First-principles data

HISS predicts that Bi substituting for Pb in PbClBr (space group Pnma) (1 in 8) has a computed widest gap in the density of states around EF of 2.260 eV, a computed electronic gap between occupied and empty levels of 1.872 eV, a total spin moment ms of the cell of 1 μ_B and a largest atomic spin magnetic moment of 0.453 μ_B.

PBEsol predicts that the neutral Au_Al defect (next to 2 Al) in monoclinic Al₃AuLa₃ (space group C2/m, #12) (42-site supercell) has a mean radial shift ⟨Δr⟩ of the defect's first neighbours (negative if inward) of -0.018 Å and a greatest distance moved by any host atom of 0.076 Å.

HSE06 predicts that the Co_Rh defect in hexagonal RhSr₃N₃ (space group P6₃/m, #176) (on 1 of 4 sublattice sites) (remark: doubtful: the cell isn't fully relaxed) has a ΔE_sub of -0.73 eV.

PBEsol+DMFT predicts that the neutral v_V defect (next to 6 O) in monoclinic V₃MgO₄F₄ (space group Pm, #6) (24-site supercell) has a highest long-lived on-site d-electron moment in the paramagnetic (PM) phase of 1.673 μ_B and a largest equal-time local magnetic moment of any d shell of 2.052 μ_B.

HSE06 gives a (112̄0) slab of AlAg₃ (roughly 9 angstroms thick) (remark: doubtful) a WF of 4.22 eV.

PBEsol predicts that the tetragonal GeSc₂Te₄(100) surface (space group I4̄m2, #119) (slab thickness = 14.6 Å) has a specific surface energy of 0.34 J m⁻².

r2SCAN gives orthorhombic Ni₂FeMn (space group Pmmm, #47) (remark: not the ground state; doubtful: it includes the strain energy of another functional's geometry) an E_form of -0.03 eV atom⁻¹.

HSE06 gives a neutral Fe-on-Cr antisite in Ta2CrFe3 (space group R-3m) (24-atom cell, from the pure elements) (remark: doubtful: it includes the strain energy of another functional's geometry) an E_form of -0.91 eV.

MACE-MPA-0 (machine-learned potential) gives the Bi_Sn defect (site 3 of 3) in tetragonal Sn₇Ni₅ (space group I4mm, #107) (on 1 of 21 sublattice sites) a ΔE_sub of 0.67 eV.

r2SCAN gives Pb substituting for Bi in Ca2BiAs (space group P4/mmm) (1 in 8) a lattice parameter along the a axis of 3.577 Å, a cell parameter along the c axis of 8.453 Å, an average distance from the impurity site to the 12 nearest atoms of 3.532 Å and a lattice volume change on a per-atom basis of -0.174 %.

HSE12s predicts that the Se_Te defect in tetragonal InNi₅Te (space group P4/mmm, #123) (on 1 of 4 sublattice sites) has a N(E) within ~0.4 eV of EF of 0.343 states/eV per atom.

PBEsol predicts that the Al_O defect in CaC2-type BaO₂ (on 1 of 32 sublattice sites) (remark: doubtful: the moment doesn't fit the electron count, so bands are partly filled on this k-mesh) has a total spin moment ms of the cell of 0.778 μ_B and a largest atomic spin magnetic moment of 0.029 μ_B.

rVV10 gives the neutral Fᵢ defect in trigonal Pt₂Sn₂TaSe₁₀ (space group P3̄m1, #164) (45-site supercell) a N(E) within ~0.4 eV of EF of 0.241 states/eV per atom.

HSE06 gives a neutral Ir-on-Bi antisite in IrAgBi2O8 (space group P2/m) (24-atom cell, from the pure elements) (remark: doubtful: it includes the strain energy of another functional's geometry) an E_form of 1.07 eV.

HSE12s gives hexagonal GaInNb₄C₂ (space group P6̄m2, #187) a N(E) within ~0.4 eV of EF of 0.347 states/eV per atom.

r2SCAN predicts that orthorhombic Na₂FrP (space group Pmmn, #59) has a lattice parameter along the a axis of 4.978 Å, a unit cell dimension b of 7.070 Å, a cell parameter along the c axis of 7.452 Å, a density of 3.799 g/cm³, a nearest-neighbor distance averaged over all atoms of 3.142 Å and a minimum nearest-neighbour distance of 2.916 Å.

HSEsol gives the orthorhombic In₄AuPdSr₂(010) surface (space group Amm2, #38) (slab thickness = 11.4 Å) (remark: doubtful: it includes the strain energy of another functional's geometry) a specific surface energy of 0.96 J m⁻².

PBEsol gives a neutral Ru-on-Ga antisite in Ru2PtGa4 (space group I4/mmm) (28-atom cell) a N(E) within ~0.4 eV of EF of 0.535 states/eV per atom.

r2SCAN predicts that Ca2AgZn4Ge3 (space group P-4m2) has a N(E) within ~0.4 eV of EF of 0.239 states/eV per atom.

r2SCAN gives the (110) surface of CaMgYZn (space group P4mm) (12.6 Å film) a specific surface energy of 0.86 J m⁻².

rev-vdW-DF2 gives a sheet of ScSbSe3 (space group R3m) (1 layer) a cleaving energy of 0.37 J m⁻².

HISS gives Pt2ZnGa2 (space group P-3m1) a bulk modulus B0 of 158 GPa.

BEEF-vdW gives the Ga_Zn defect in rhombohedral ZnNi₂RhSc₄ (space group R3̄m, #166) (on 1 of 4 sublattice sites) a N(E) within ~0.4 eV of EF of 0.719 states/eV per atom.

v2-sregTM gives the Ge_Si defect (site 1 of 3) in orthorhombic TiSi₆C₇ (space group Imm2, #44) (with 16.7% germanium) a computed widest gap in the density of states around EF of 1.145 eV and a computed electronic gap between occupied and empty levels of 1.145 eV.

r2SCAN predicts that the hexagonal Ga₂PtMg₆(101̄0) surface (space group P6̄2m, #189) (slab thickness = 6.7 Å) has a nearest-neighbor distance averaged over all atoms of 2.776 Å, a separation of the film's two opposite outermost atomic planes of 4.960 Å and a minimum nearest-neighbour distance of 2.663 Å.

HSE06 predicts that the neutral Cd_Cu defect in trigonal CdCuLaAs₂ (space group P3m1, #156) (45-site supercell) has a computed widest gap in the density of states around EF of 0.506 eV and a computed electronic gap between occupied and empty levels of 0.000 eV.

PBEsol predicts that cubic InCuAgSc (space group F4̄3m, #216) has a N(E) within ~0.2 eV of EF of 0.381 states/eV per atom, a mean Fermi speed of 5.987 10⁵ m/s, a Hill shear modulus of 36.41 GPa, a polycrystalline Young's modulus (Hill) of 97.92 GPa, a stiffness matrix element C11 of 124.2 GPa and a stiffness matrix element C12 of 95.45 GPa.

PBEsol+DMFT predicts that the (110) surface of FeRhPd (space group P4/nmm) (3.8 Å film) has a computed band-gap energy of 0.00 eV.

HSE06 gives the rhombohedral Mo₅Ta₂(0001) surface (space group R3̄m, #166) (slab thickness = 6.4 Å) a computed band-gap energy of 0.00 eV.

HSE06 predicts that LiUFe4P4 (space group Cmmm) has a N(E) within ~0.4 eV of EF of 0.414 states/eV per atom.

r2SCAN+SOC predicts that tetragonal AgCoRu₆ (space group P4/mmm, #123) has a N(E) within ~0.4 eV of EF of 1.231 states/eV per atom.

MACE-MPA-0+D3(BJ) (machine-learned potential) predicts that monoclinic Mg₂TeCl₂ (space group C2/m, #12) has an average volume per atom of 23.8 Å³/atom.